the Cl_O defect in amorphous InGaZnO4 with a low mass density of 5.24 g cm⁻³ (at an O site originally bonded to Ga at 1.82 Å, In at 2.15 Å, In at 2.19 Å) was studied in DD-PBE0 (remark: a learned potential made the glass; not checked against measurements; one site in one model; includes a lasting rearrangement of the glass), where its transition level ε(-/+) measured down from the CBM equals -0.01 eV.